Relaxed structures from a DFT study of Hf(NMe2)4 adsorbed on bare TiC(100)

They can include metastable forms and reference structures, such as a clean host or a free molecule. Learned potentials proposed many of the starting structures, and made any amorphous part.

A slab (60 C, 24 H, 1 Hf, 4 N and 52 Ti atoms), relaxed in r2SCAN+rVV10 with the first 52 atoms held:
141
Lattice="11.0156 0 0 0 11.0156 0 0 0 31" pbc="T T F"
C 0 0 5
Ti 2.118 0.424 5
C 4.237 0.847 5
Ti 6.355 1.271 5
C 8.473 1.695 5
Ti 10.592 2.118 5
C 1.695 2.542 5
Ti 3.813 2.966 5
C 5.931 3.389 5
Ti 8.05 3.813 5
C 10.168 4.237 5
Ti 1.271 4.66 5
C 3.389 5.084 5
Ti 5.508 5.508 5
C 7.626 5.931 5
Ti 9.745 6.355 5
C 0.847 6.779 5
Ti 2.966 7.203 5
C 5.084 7.626 5
Ti 7.203 8.05 5
C 9.321 8.473 5
Ti 0.424 8.897 5
C 2.542 9.321 5
Ti 4.66 9.745 5
C 6.779 10.168 5
Ti 8.897 10.592 5
Ti 0 0 7.16
C 2.118 0.424 7.16
Ti 4.237 0.847 7.16
C 6.355 1.271 7.16
Ti 8.473 1.695 7.16
C 10.592 2.118 7.16
Ti 1.695 2.542 7.16
C 3.813 2.966 7.16
Ti 5.931 3.389 7.16
C 8.05 3.813 7.16
Ti 10.168 4.237 7.16
C 1.271 4.66 7.16
Ti 3.389 5.084 7.16
C 5.508 5.508 7.16
Ti 7.626 5.931 7.16
C 9.745 6.355 7.16
Ti 0.847 6.779 7.16
C 2.966 7.203 7.16
Ti 5.084 7.626 7.16
C 7.203 8.05 7.16
Ti 9.321 8.473 7.16
C 0.424 8.897 7.16
Ti 2.542 9.321 7.16
C 4.66 9.745 7.16
Ti 6.779 10.168 7.16
C 8.897 10.592 7.16
C 11.014 -0.001 9.317
Ti 2.115 0.422 9.284
C 4.237 0.847 9.305
Ti 6.357 1.269 9.28
C 8.474 1.691 9.311
Ti 10.591 2.118 9.286
C 1.694 2.545 9.317
Ti 3.811 2.987 9.304
C 5.93 3.402 9.329
Ti 8.046 3.833 9.305
C 10.169 4.239 9.318
Ti 1.287 4.664 9.302
C 3.398 5.088 9.332
Ti 5.506 5.521 9.328
C 7.62 5.932 9.33
Ti 9.731 6.35 9.305
C 0.851 6.774 9.322
Ti 2.976 7.184 9.315
C 5.086 7.62 9.334
Ti 7.199 8.03 9.314
C 9.32 8.468 9.323
Ti 0.423 8.894 9.289
C 2.537 9.321 9.314
Ti 4.658 9.747 9.288
C 6.78 10.173 9.314
Ti 8.896 10.592 9.29
Ti 11.013 -0.001 11.393
Ti 4.231 0.853 11.367
Ti 8.476 1.697 11.381
Ti 1.69 2.532 11.382
Ti 5.938 3.363 11.379
Ti 10.181 4.228 11.386
Ti 0.842 6.776 11.389
Ti 5.071 7.703 11.444
Ti 9.326 8.476 11.39
Ti 2.529 9.329 11.382
Ti 6.784 10.183 11.381
C 2.114 0.424 11.499
C 6.353 1.276 11.504
C 10.591 2.113 11.498
C 3.811 2.94 11.462
C 8.056 3.782 11.466
C 1.261 4.646 11.514
C 9.762 6.35 11.511
C 2.947 7.213 11.512
C 7.215 8.068 11.509
C 0.422 8.897 11.503
C 4.652 9.771 11.459
C 8.9 10.59 11.5
Ti 3.389 5.072 11.574
Ti 7.64 5.923 11.565
C 5.512 5.519 11.659
N 3.614 4.863 13.841
N 7.614 5.72 13.834
H 3.367 9.412 13.83
N 4.999 8.079 13.93
H 6.881 9.051 13.861
H 3.422 2.745 14.002
H 5.07 3.316 14.041
H 9.156 4.276 14.047
Hf 5.448 6.056 14.015
H 5.481 10.126 13.991
H 7.533 3.606 14.064
H 2.915 7.719 14.087
H 8.174 7.754 14.06
H 1.931 6.111 14.153
C 3.649 8.475 14.341
C 5.901 9.167 14.321
C 4.047 3.569 14.37
C 8.125 4.465 14.387
H 9.451 6.596 14.393
H 1.666 4.42 14.524
C 8.375 6.783 14.508
C 2.405 5.229 14.584
H 3.6 8.682 15.418
H 6.029 9.214 15.411
H 4.032 3.574 15.464
H 8.143 4.505 15.482
H 2.628 5.423 15.645
H 8.139 6.825 15.582
N 5.538 5.808 16.088
H 6.158 3.785 16.195
H 4.968 7.791 16.542
C 5.912 4.626 16.842
C 5.239 6.862 17.039
H 5.099 4.304 17.512
H 6.788 4.819 17.482
H 4.405 6.585 17.703
H 6.103 7.074 17.689

A slab (60 C, 24 H, 1 Hf, 4 N and 52 Ti atoms), relaxed in r2SCAN+rVV10 with the first 52 atoms held:
141
Lattice="11.0156 0 0 0 11.0156 0 0 0 31" pbc="T T F"
C 0 0 5
Ti 2.118 0.424 5
C 4.237 0.847 5
Ti 6.355 1.271 5
C 8.473 1.695 5
Ti 10.592 2.118 5
C 1.695 2.542 5
Ti 3.813 2.966 5
C 5.931 3.389 5
Ti 8.05 3.813 5
C 10.168 4.237 5
Ti 1.271 4.66 5
C 3.389 5.084 5
Ti 5.508 5.508 5
C 7.626 5.931 5
Ti 9.745 6.355 5
C 0.847 6.779 5
Ti 2.966 7.203 5
C 5.084 7.626 5
Ti 7.203 8.05 5
C 9.321 8.473 5
Ti 0.424 8.897 5
C 2.542 9.321 5
Ti 4.66 9.745 5
C 6.779 10.168 5
Ti 8.897 10.592 5
Ti 0 0 7.16
C 2.118 0.424 7.16
Ti 4.237 0.847 7.16
C 6.355 1.271 7.16
Ti 8.473 1.695 7.16
C 10.592 2.118 7.16
Ti 1.695 2.542 7.16
C 3.813 2.966 7.16
Ti 5.931 3.389 7.16
C 8.05 3.813 7.16
Ti 10.168 4.237 7.16
C 1.271 4.66 7.16
Ti 3.389 5.084 7.16
C 5.508 5.508 7.16
Ti 7.626 5.931 7.16
C 9.745 6.355 7.16
Ti 0.847 6.779 7.16
C 2.966 7.203 7.16
Ti 5.084 7.626 7.16
C 7.203 8.05 7.16
Ti 9.321 8.473 7.16
C 0.424 8.897 7.16
Ti 2.542 9.321 7.16
C 4.66 9.745 7.16
Ti 6.779 10.168 7.16
C 8.897 10.592 7.16
Ti 2.103 0.42 9.302
C 4.237 0.845 9.317
Ti 6.359 1.25 9.306
C 8.475 1.682 9.329
Ti 10.594 2.097 9.303
C 1.695 2.54 9.317
Ti 3.813 2.966 9.286
C 5.93 3.393 9.311
Ti 8.047 3.815 9.28
C 10.168 4.236 9.305
Ti 1.274 4.662 9.284
C 3.39 5.085 9.317
Ti 5.509 5.508 9.29
C 7.625 5.927 9.315
Ti 9.746 6.352 9.288
C 0.852 6.778 9.314
Ti 2.966 7.206 9.289
C 5.086 7.632 9.323
Ti 7.206 8.071 9.315
C 9.319 8.48 9.334
Ti 0.414 8.915 9.315
C 2.539 9.325 9.322
Ti 4.675 9.749 9.305
C 6.786 10.168 9.332
Ti 8.899 10.578 9.328
C 11.008 11.011 9.331
Ti 4.225 0.856 11.383
Ti 8.468 1.721 11.38
Ti 1.699 2.552 11.382
Ti 5.928 3.386 11.381
Ti 10.172 4.231 11.367
Ti 3.392 5.085 11.393
Ti 7.62 5.917 11.382
Ti 0.86 6.77 11.382
Ti 5.08 7.625 11.39
Ti 9.336 8.396 11.443
Ti 2.549 9.323 11.389
C 2.131 0.438 11.511
C 6.347 1.302 11.465
C 10.591 2.143 11.463
C 3.813 2.971 11.498
C 8.05 3.808 11.505
C 1.274 4.66 11.498
C 5.505 5.51 11.499
C 9.75 6.328 11.457
C 2.967 7.203 11.504
C 7.189 8.033 11.512
C 0.442 8.885 11.511
C 4.645 9.75 11.514
Ti 0.005 0.011 11.571
Ti 6.769 10.178 11.573
C 8.899 10.582 11.664
N 10.862 0.193 13.835
N 6.843 10.41 13.839
H 8.684 6.039 13.892
H 10.872 6.499 13.876
N 9.411 8.014 13.933
H 7.424 7.28 13.977
H 0.51 8.14 13.997
Hf 9.006 10.044 14.018
H 5.54 1.062 14.058
H 7.238 1.477 14.066
H 9.656 1.935 14.064
H 0.36 2.248 14.051
H 6.01 8.474 14.08
H 1.386 9.771 14.077
C 8.416 7.014 14.329
C 10.722 7.492 14.329
C 6.526 0.711 14.395
C 10.62 1.525 14.392
H 1.844 0.397 14.485
C 5.969 9.461 14.54
H 4.926 9.795 14.474
C 1.023 10.687 14.541
H 8.387 6.883 15.418
H 10.791 7.361 15.417
H 6.522 0.676 15.49
H 10.639 1.495 15.486
H 6.243 9.373 15.603
H 0.801 10.49 15.601
N 8.953 10.31 16.09
H 8.528 1.367 16.217
H 9.374 8.287 16.53
C 8.704 0.502 16.855
C 9.177 9.23 17.033
H 7.824 0.388 17.509
H 9.555 0.742 17.513
H 8.304 9.079 17.689
H 10.034 9.441 17.692

A slab (60 C, 24 H, 1 Hf, 4 N and 52 Ti atoms), relaxed in r2SCAN+rVV10 with the first 52 atoms held:
141
Lattice="11.0156 0 0 0 11.0156 0 0 0 31" pbc="T T F"
C 0 0 5
Ti 2.118 0.424 5
C 4.237 0.847 5
Ti 6.355 1.271 5
C 8.473 1.695 5
Ti 10.592 2.118 5
C 1.695 2.542 5
Ti 3.813 2.966 5
C 5.931 3.389 5
Ti 8.05 3.813 5
C 10.168 4.237 5
Ti 1.271 4.66 5
C 3.389 5.084 5
Ti 5.508 5.508 5
C 7.626 5.931 5
Ti 9.745 6.355 5
C 0.847 6.779 5
Ti 2.966 7.203 5
C 5.084 7.626 5
Ti 7.203 8.05 5
C 9.321 8.473 5
Ti 0.424 8.897 5
C 2.542 9.321 5
Ti 4.66 9.745 5
C 6.779 10.168 5
Ti 8.897 10.592 5
Ti 0 0 7.16
C 2.118 0.424 7.16
Ti 4.237 0.847 7.16
C 6.355 1.271 7.16
Ti 8.473 1.695 7.16
C 10.592 2.118 7.16
Ti 1.695 2.542 7.16
C 3.813 2.966 7.16
Ti 5.931 3.389 7.16
C 8.05 3.813 7.16
Ti 10.168 4.237 7.16
C 1.271 4.66 7.16
Ti 3.389 5.084 7.16
C 5.508 5.508 7.16
Ti 7.626 5.931 7.16
C 9.745 6.355 7.16
Ti 0.847 6.779 7.16
C 2.966 7.203 7.16
Ti 5.084 7.626 7.16
C 7.203 8.05 7.16
Ti 9.321 8.473 7.16
C 0.424 8.897 7.16
Ti 2.542 9.321 7.16
C 4.66 9.745 7.16
Ti 6.779 10.168 7.16
C 8.897 10.592 7.16
Ti 2.124 0.426 9.283
C 4.233 0.847 9.311
Ti 6.375 1.274 9.308
C 8.476 1.687 9.328
Ti 10.571 2.115 9.31
C 1.697 2.544 9.312
Ti 3.813 2.967 9.29
C 5.934 3.388 9.322
Ti 8.053 3.798 9.308
C 10.167 4.233 9.32
Ti 1.27 4.66 9.289
C 3.389 5.084 9.317
Ti 5.509 5.507 9.289
C 7.628 5.934 9.321
Ti 9.741 6.37 9.308
C 0.844 6.78 9.323
Ti 2.966 7.202 9.29
C 5.081 7.624 9.312
Ti 7.224 8.053 9.309
C 9.319 8.48 9.326
Ti 0.403 8.894 9.309
C 2.545 9.322 9.311
Ti 4.653 9.742 9.281
C 6.79 10.17 9.332
Ti 8.898 10.591 9.313
C 11.003 11.013 9.332
Ti 0.039 0.006 11.387
Ti 4.233 0.848 11.38
Ti 1.697 2.546 11.381
Ti 5.923 3.395 11.397
Ti 10.172 4.247 11.392
Ti 3.389 5.084 11.394
Ti 7.622 5.919 11.392
Ti 0.856 6.772 11.396
Ti 5.081 7.623 11.379
Ti 2.544 9.32 11.38
Ti 6.735 10.162 11.383
C 2.125 0.425 11.486
C 6.33 1.265 11.484
C 10.62 2.121 11.49
C 3.814 2.968 11.498
C 8.046 3.833 11.492
C 1.276 4.66 11.501
C 5.505 5.508 11.501
C 9.752 6.332 11.492
C 2.966 7.201 11.498
C 7.173 8.05 11.489
C 0.45 8.903 11.487
C 4.655 9.746 11.485
Ti 8.467 1.714 11.583
Ti 9.324 8.451 11.589
C 8.898 10.591 11.706
H 0.621 0.632 13.725
N 8.413 1.806 13.806
N 9.342 8.33 13.783
H 6.895 3.291 13.886
H 5.845 8.935 13.901
H 10.421 2.457 14.029
H 10.919 6.931 14.008
H 7.382 7.538 13.965
H 0.413 8.633 14.041
Hf 8.819 10.567 14.01
H 6.314 1.613 14.06
H 9.212 3.749 14.096
H 8.685 6.341 14.095
C 7.124 2.294 14.31
C 8.385 7.373 14.348
C 10.642 7.949 14.344
C 9.423 2.703 14.379
C 0.674 0.295 14.77
H 1.455 10.533 14.81
C 5.873 9.447 14.863
H 5 10.117 14.893
N 7.103 10.184 15.024
N 10.418 10.837 15.247
H 1.039 1.163 15.344
H 7.155 2.432 15.399
H 8.356 7.443 15.446
H 10.601 7.915 15.442
H 9.413 2.656 15.479
H 5.746 8.697 15.659
C 7.111 10.872 16.306
H 6.232 0.505 16.417
H 7.995 0.495 16.416
C 10.496 10.445 16.637
H 0.316 9.752 16.807
H 9.584 9.937 16.959
H 7.111 10.158 17.143
H 10.653 0.296 17.299

A slab (60 C, 24 H, 1 Hf, 4 N and 52 Ti atoms), relaxed in rev-vdW-DF2 with the first 52 atoms held:
141
Lattice="11.0101 0 0 0 11.0101 0 0 0 30.9845" pbc="T T F"
C 0 0 4.997
Ti 2.117 0.424 4.997
C 4.235 0.847 4.997
Ti 6.352 1.27 4.997
C 8.469 1.694 4.997
Ti 10.587 2.117 4.997
C 1.694 2.541 4.997
Ti 3.811 2.965 4.997
C 5.928 3.387 4.997
Ti 8.046 3.811 4.997
C 10.163 4.235 4.997
Ti 1.27 4.658 4.997
C 3.387 5.082 4.997
Ti 5.505 5.505 4.997
C 7.622 5.928 4.997
Ti 9.74 6.352 4.997
C 0.847 6.776 4.997
Ti 2.965 7.199 4.997
C 5.082 7.622 4.997
Ti 7.199 8.046 4.997
C 9.316 8.469 4.997
Ti 0.424 8.893 4.997
C 2.541 9.316 4.997
Ti 4.658 9.74 4.997
C 6.776 10.163 4.997
Ti 8.893 10.587 4.997
Ti 0 0 7.156
C 2.117 0.424 7.156
Ti 4.235 0.847 7.156
C 6.352 1.27 7.156
Ti 8.469 1.694 7.156
C 10.587 2.117 7.156
Ti 1.694 2.541 7.156
C 3.811 2.965 7.156
Ti 5.928 3.387 7.156
C 8.046 3.811 7.156
Ti 10.163 4.235 7.156
C 1.27 4.658 7.156
Ti 3.387 5.082 7.156
C 5.505 5.505 7.156
Ti 7.622 5.928 7.156
C 9.74 6.352 7.156
Ti 0.847 6.776 7.156
C 2.965 7.199 7.156
Ti 5.082 7.622 7.156
C 7.199 8.046 7.156
Ti 9.316 8.469 7.156
C 0.424 8.893 7.156
Ti 2.541 9.316 7.156
C 4.658 9.74 7.156
Ti 6.776 10.163 7.156
C 8.893 10.587 7.156
Ti 2.115 0.422 9.278
C 4.235 0.848 9.298
Ti 6.354 1.269 9.274
C 8.47 1.691 9.304
Ti 10.587 2.116 9.28
C 1.694 2.543 9.309
Ti 3.809 2.984 9.295
C 5.927 3.399 9.32
Ti 8.043 3.83 9.297
C 10.164 4.237 9.31
Ti 1.286 4.662 9.296
C 3.394 5.086 9.328
Ti 5.503 5.518 9.323
C 7.616 5.929 9.328
Ti 9.726 6.347 9.298
C 0.849 6.771 9.314
Ti 2.973 7.182 9.307
C 5.083 7.617 9.325
Ti 7.196 8.027 9.306
C 9.315 8.464 9.315
Ti 0.423 8.89 9.283
C 2.537 9.316 9.306
Ti 4.657 9.742 9.281
C 6.777 10.167 9.307
Ti 8.892 10.586 9.283
C -0.001 11.009 9.31
Ti 11.008 -0.001 11.385
Ti 4.231 0.853 11.359
Ti 8.472 1.696 11.373
Ti 1.69 2.531 11.374
Ti 5.934 3.365 11.372
Ti 10.175 4.226 11.376
Ti 0.841 6.773 11.381
Ti 5.068 7.695 11.432
Ti 9.321 8.47 11.383
Ti 2.53 9.325 11.373
Ti 6.78 10.178 11.373
C 2.115 0.425 11.498
C 6.351 1.276 11.502
C 10.587 2.112 11.498
C 3.812 2.941 11.463
C 8.054 3.782 11.466
C 1.259 4.644 11.513
C 9.756 6.347 11.514
C 2.946 7.21 11.514
C 7.213 8.063 11.513
C 0.423 8.892 11.504
C 4.652 9.767 11.455
C 8.897 10.585 11.5
Ti 3.388 5.072 11.558
C 5.505 5.516 11.649
Ti 7.63 5.92 11.557
N 7.57 5.679 13.848
H 3.495 9.611 13.846
N 3.571 4.863 13.85
N 4.986 8.109 13.932
H 5.686 10.107 13.876
H 3.08 2.788 14.033
H 4.809 3.125 14.037
H 7.237 3.574 14.049
H 8.936 4.045 14.041
Hf 5.406 6.071 14.019
H 2.864 7.947 13.99
H 6.973 8.874 13.951
H 2.019 6.297 14.125
H 8.346 7.649 14.098
C 3.663 8.619 14.317
C 5.973 9.129 14.315
C 3.835 3.52 14.382
C 7.931 4.362 14.388
H 9.495 6.35 14.436
H 1.553 4.628 14.467
C 8.436 6.649 14.541
C 2.38 5.357 14.562
H 3.585 8.766 15.411
H 6.015 9.264 15.412
H 3.824 3.528 15.486
H 7.945 4.383 15.492
H 2.588 5.517 15.639
H 8.191 6.711 15.621
N 5.458 5.864 16.109
H 5.921 3.788 16.224
H 5.012 7.892 16.556
C 5.73 4.654 16.87
C 5.222 6.941 17.058
H 4.879 4.393 17.534
H 6.615 4.781 17.529
H 4.361 6.717 17.723
H 6.1 7.099 17.719

A slab (60 C, 24 H, 1 Hf, 4 N and 52 Ti atoms), relaxed in vdW-DF2 with the first 52 atoms held:
141
Lattice="11.2415 0 0 0 11.2415 0 0 0 31.6355" pbc="T T F"
C 0 0 5.102
Ti 2.161 0.433 5.102
C 4.324 0.864 5.102
Ti 6.485 1.297 5.102
C 8.647 1.73 5.102
Ti 10.809 2.161 5.102
C 1.73 2.594 5.102
Ti 3.891 3.027 5.102
C 6.053 3.459 5.102
Ti 8.215 3.891 5.102
C 10.376 4.324 5.102
Ti 1.297 4.755 5.102
C 3.459 5.188 5.102
Ti 5.621 5.621 5.102
C 7.782 6.053 5.102
Ti 9.945 6.485 5.102
C 0.864 6.918 5.102
Ti 3.027 7.351 5.102
C 5.188 7.782 5.102
Ti 7.351 8.215 5.102
C 9.512 8.647 5.102
Ti 0.433 9.079 5.102
C 2.594 9.512 5.102
Ti 4.755 9.945 5.102
C 6.918 10.376 5.102
Ti 9.079 10.809 5.102
Ti 0 0 7.307
C 2.161 0.433 7.307
Ti 4.324 0.864 7.307
C 6.485 1.297 7.307
Ti 8.647 1.73 7.307
C 10.809 2.161 7.307
Ti 1.73 2.594 7.307
C 3.891 3.027 7.307
Ti 6.053 3.459 7.307
C 8.215 3.891 7.307
Ti 10.376 4.324 7.307
C 1.297 4.755 7.307
Ti 3.459 5.188 7.307
C 5.621 5.621 7.307
Ti 7.782 6.053 7.307
C 9.945 6.485 7.307
Ti 0.864 6.918 7.307
C 3.027 7.351 7.307
Ti 5.188 7.782 7.307
C 7.351 8.215 7.307
Ti 9.512 8.647 7.307
C 0.433 9.079 7.307
Ti 2.594 9.512 7.307
C 4.755 9.945 7.307
Ti 6.918 10.376 7.307
C 9.079 10.809 7.307
Ti 2.159 0.431 9.467
C 4.324 0.863 9.494
Ti 6.488 1.294 9.462
C 8.649 1.726 9.499
Ti 10.808 2.162 9.469
C 1.729 2.597 9.506
Ti 3.889 3.053 9.493
C 6.051 3.474 9.521
Ti 8.209 3.917 9.496
C 10.376 4.327 9.508
Ti 1.316 4.761 9.489
C 3.467 5.193 9.524
Ti 5.618 5.636 9.515
C 7.774 6.054 9.525
Ti 9.927 6.48 9.492
C 0.869 6.912 9.513
Ti 3.039 7.326 9.506
C 5.191 7.772 9.531
Ti 7.346 8.188 9.506
C 9.51 8.64 9.513
Ti 0.432 9.076 9.472
C 2.589 9.513 9.502
Ti 4.755 9.945 9.475
C 6.919 10.381 9.503
Ti 9.079 10.809 9.472
C 11.24 11.24 9.505
Ti 11.238 0 11.613
Ti 4.319 0.868 11.588
Ti 8.652 1.733 11.6
Ti 1.723 2.58 11.602
Ti 6.06 3.427 11.602
Ti 10.393 4.314 11.604
Ti 0.857 6.917 11.611
Ti 9.516 8.651 11.612
Ti 2.578 9.522 11.598
Ti 6.927 10.394 11.598
C 2.158 0.432 11.723
C 6.485 1.303 11.729
C 10.81 2.157 11.723
C 3.892 3 11.689
C 8.223 3.86 11.694
C 1.286 4.74 11.744
C 9.96 6.48 11.745
C 3.006 7.363 11.743
Ti 5.173 7.859 11.676
C 7.364 8.236 11.744
C 0.43 9.081 11.728
C 4.75 9.969 11.69
C 9.083 10.808 11.724
Ti 3.456 5.171 11.82
Ti 7.793 6.041 11.822
C 5.62 5.633 11.927
N 3.642 4.959 14.194
N 7.722 5.803 14.19
N 5.084 8.246 14.339
H 3.577 9.748 14.269
H 5.807 10.246 14.303
H 3.102 2.885 14.361
H 4.831 3.177 14.373
H 7.426 3.683 14.386
H 9.111 4.174 14.367
Hf 5.514 6.187 14.386
H 2.953 8.099 14.39
H 7.076 9.019 14.371
H 2.095 6.41 14.484
H 8.499 7.779 14.458
C 3.873 3.581 14.715
C 8.113 4.465 14.721
C 3.742 8.762 14.726
C 6.086 9.276 14.733
H 1.605 4.752 14.794
H 9.656 6.495 14.769
C 2.431 5.465 14.907
C 8.605 6.786 14.889
H 3.859 3.574 15.81
H 8.135 4.474 15.816
H 3.662 8.889 15.814
H 6.125 9.396 15.823
H 2.626 5.604 15.981
H 8.377 6.837 15.963
H 6.036 3.866 16.541
N 5.568 5.95 16.501
H 5.113 7.961 17.032
C 5.849 4.695 17.223
C 5.327 7.004 17.5
H 5.006 4.409 17.871
H 6.733 4.797 17.872
H 4.473 6.752 18.15
H 6.201 7.14 18.158

A slab (52 C and 52 Ti atoms), relaxed in rev-vdW-DF2 with the first 52 atoms held:
104
Lattice="11.0101 0 0 0 11.0101 0 0 0 30.9845" pbc="T T F"
C 0 0 4.997
Ti 2.117 0.424 4.997
C 4.235 0.847 4.997
Ti 6.352 1.27 4.997
C 8.469 1.694 4.997
Ti 10.587 2.117 4.997
C 1.694 2.541 4.997
Ti 3.811 2.965 4.997
C 5.928 3.387 4.997
Ti 8.046 3.811 4.997
C 10.163 4.235 4.997
Ti 1.27 4.658 4.997
C 3.387 5.082 4.997
Ti 5.505 5.505 4.997
C 7.622 5.928 4.997
Ti 9.74 6.352 4.997
C 0.847 6.776 4.997
Ti 2.965 7.199 4.997
C 5.082 7.622 4.997
Ti 7.199 8.046 4.997
C 9.316 8.469 4.997
Ti 0.424 8.893 4.997
C 2.541 9.316 4.997
Ti 4.658 9.74 4.997
C 6.776 10.163 4.997
Ti 8.893 10.587 4.997
Ti 0 0 7.156
C 2.117 0.424 7.156
Ti 4.235 0.847 7.156
C 6.352 1.27 7.156
Ti 8.469 1.694 7.156
C 10.587 2.117 7.156
Ti 1.694 2.541 7.156
C 3.811 2.965 7.156
Ti 5.928 3.387 7.156
C 8.046 3.811 7.156
Ti 10.163 4.235 7.156
C 1.27 4.658 7.156
Ti 3.387 5.082 7.156
C 5.505 5.505 7.156
Ti 7.622 5.928 7.156
C 9.74 6.352 7.156
Ti 0.847 6.776 7.156
C 2.965 7.199 7.156
Ti 5.082 7.622 7.156
C 7.199 8.046 7.156
Ti 9.316 8.469 7.156
C 0.424 8.893 7.156
Ti 2.541 9.316 7.156
C 4.658 9.74 7.156
Ti 6.776 10.163 7.156
C 8.893 10.587 7.156
C 0 0 9.313
Ti 2.117 0.423 9.287
C 4.234 0.847 9.313
Ti 6.352 1.27 9.287
C 8.469 1.694 9.313
Ti 10.586 2.117 9.287
C 1.694 2.541 9.313
Ti 3.811 2.964 9.287
C 5.928 3.388 9.313
Ti 8.046 3.811 9.287
C 10.163 4.234 9.313
Ti 1.27 4.658 9.287
C 3.388 5.082 9.313
Ti 5.505 5.505 9.287
C 7.622 5.928 9.313
Ti 9.74 6.352 9.287
C 0.847 6.775 9.313
Ti 2.964 7.199 9.287
C 5.082 7.622 9.313
Ti 7.199 8.046 9.287
C 9.316 8.469 9.313
Ti 0.423 8.893 9.287
C 2.541 9.316 9.313
Ti 4.658 9.74 9.287
C 6.775 10.163 9.313
Ti 8.893 10.586 9.287
Ti 0 0 11.39
Ti 4.234 0.847 11.39
Ti 8.469 1.694 11.39
Ti 1.694 2.541 11.39
Ti 5.928 3.388 11.39
Ti 10.163 4.234 11.39
Ti 3.388 5.081 11.39
Ti 7.622 5.928 11.39
Ti 0.847 6.775 11.39
Ti 5.081 7.622 11.39
Ti 9.316 8.469 11.39
Ti 2.541 9.316 11.39
Ti 6.775 10.163 11.39
C 2.117 0.423 11.504
C 6.352 1.27 11.504
C 10.587 2.117 11.504
C 3.811 2.964 11.504
C 8.046 3.811 11.503
C 1.27 4.658 11.503
C 5.505 5.505 11.503
C 9.74 6.352 11.503
C 2.964 7.199 11.503
C 7.199 8.046 11.503
C 0.424 8.893 11.504
C 4.658 9.739 11.503
C 8.893 10.586 11.504

A slab (52 C and 52 Ti atoms), relaxed in vdW-DF2 with the first 52 atoms held:
104
Lattice="11.2415 0 0 0 11.2415 0 0 0 31.6355" pbc="T T F"
C 0 0 5.102
Ti 2.161 0.433 5.102
C 4.324 0.864 5.102
Ti 6.485 1.297 5.102
C 8.647 1.73 5.102
Ti 10.809 2.161 5.102
C 1.73 2.594 5.102
Ti 3.891 3.027 5.102
C 6.053 3.459 5.102
Ti 8.215 3.891 5.102
C 10.376 4.324 5.102
Ti 1.297 4.755 5.102
C 3.459 5.188 5.102
Ti 5.621 5.621 5.102
C 7.782 6.053 5.102
Ti 9.945 6.485 5.102
C 0.864 6.918 5.102
Ti 3.027 7.351 5.102
C 5.188 7.782 5.102
Ti 7.351 8.215 5.102
C 9.512 8.647 5.102
Ti 0.433 9.079 5.102
C 2.594 9.512 5.102
Ti 4.755 9.945 5.102
C 6.918 10.376 5.102
Ti 9.079 10.809 5.102
Ti 0 0 7.307
C 2.161 0.433 7.307
Ti 4.324 0.864 7.307
C 6.485 1.297 7.307
Ti 8.647 1.73 7.307
C 10.809 2.161 7.307
Ti 1.73 2.594 7.307
C 3.891 3.027 7.307
Ti 6.053 3.459 7.307
C 8.215 3.891 7.307
Ti 10.376 4.324 7.307
C 1.297 4.755 7.307
Ti 3.459 5.188 7.307
C 5.621 5.621 7.307
Ti 7.782 6.053 7.307
C 9.945 6.485 7.307
Ti 0.864 6.918 7.307
C 3.027 7.351 7.307
Ti 5.188 7.782 7.307
C 7.351 8.215 7.307
Ti 9.512 8.647 7.307
C 0.433 9.079 7.307
Ti 2.594 9.512 7.307
C 4.755 9.945 7.307
Ti 6.918 10.376 7.307
C 9.079 10.809 7.307
C 0 0 9.513
Ti 2.162 0.432 9.481
C 4.324 0.865 9.513
Ti 6.485 1.297 9.481
C 8.647 1.729 9.513
Ti 10.809 2.162 9.481
C 1.729 2.594 9.513
Ti 3.891 3.026 9.481
C 6.053 3.459 9.513
Ti 8.215 3.891 9.481
C 10.377 4.324 9.513
Ti 1.297 4.756 9.481
C 3.459 5.188 9.513
Ti 5.621 5.621 9.481
C 7.782 6.053 9.513
Ti 9.944 6.485 9.481
C 0.865 6.918 9.513
Ti 3.026 7.35 9.481
C 5.188 7.782 9.513
Ti 7.35 8.215 9.481
C 9.512 8.647 9.513
Ti 0.432 9.08 9.481
C 2.594 9.512 9.513
Ti 4.756 9.944 9.481
C 6.918 10.376 9.513
Ti 9.08 10.809 9.481
Ti 0 0 11.623
Ti 4.323 0.865 11.623
Ti 8.647 1.729 11.623
Ti 1.729 2.594 11.623
Ti 6.053 3.459 11.623
Ti 10.376 4.323 11.623
Ti 3.459 5.188 11.623
Ti 7.782 6.053 11.623
Ti 0.865 6.918 11.623
Ti 5.188 7.782 11.623
Ti 9.512 8.647 11.623
Ti 2.594 9.512 11.623
Ti 6.918 10.376 11.623
C 2.162 0.432 11.731
C 6.485 1.297 11.731
C 10.809 2.162 11.731
C 3.891 3.026 11.731
C 8.215 3.891 11.731
C 1.297 4.756 11.731
C 5.621 5.621 11.731
C 9.944 6.485 11.731
C 3.027 7.35 11.731
C 7.35 8.215 11.731
C 0.432 9.08 11.731
C 4.756 9.944 11.731
C 9.08 10.809 11.731
